## monoclinic HfO₂ (P2₁/c), vacancy–Ca complex (VO–CaHf)
DFT (r2SCAN) results
lowest energy found relative to the nearest pair (charge 0, 4.87 Å apart): 0.96 eV
lowest energy found relative to the nearest pair (charge 0, 4.98 Å apart): 0.97 eV